Calculated properties

| Crystal | Symmetry | System | lab value | Method | ΔHf [eV atom⁻¹] |
|---|---|---|---|---|---|
| ScAsO4 (scandium arsenate) | No. 13 | - | - | PBE | -2.14 |
| Al2Si4O9F4 | C2 | - | - | r2SCAN | -3.26 |
| Fe3TlK2O6 | No. 5 | - | - | r2SCAN | -1.59 |
| elpasolite AlNaRb2F6 | - | - | - | r²SCAN0 | -3.54 |
| Rb2CoPdF6 | P4/mmm | - | - | r²SCAN+U | -2.41 |
| Re8Mn7Sr10O44 | No. 148 | - | - | r²SCAN+U | -2.41 |
| Cr3Zn3O8 | No. 166 | - | - | r²SCAN+U | -2.05 |
| InBe2LiTe4 | No. 82 | - | - | HSEsol | -0.60 |
| Cu2PbO3 | No. 15 | - | - | r2SCAN | -0.89 |
| Sb | Pm-3m | - | Sb (amorphous, IV explosive): formation enthalpy 2.54 kcal/mol (298 K) | r²SCAN+rVV10 | 0.04 |
| K4SO4Te | No. 160 | - | - | r²SCAN+rVV10 | -1.77 |
| Al2Co2Ba2F3 | No. 129 | no spin | - | r2SCAN | -2.11 |
| Lu2Pb2O7 | No. 227 | - | - | r2SCAN | -2.25 |
| double perovskite CuBa2TeO6 | - | - | - | PBE | -1.74 |
| V2TaSi | No. 40 | - | - | r2SCAN | -0.40 |
| Ti2Cs3Br9 | No. 194 | - | formation enthalpy -623 kcal/mol | r²SCAN+U+rVV10 | -1.78 |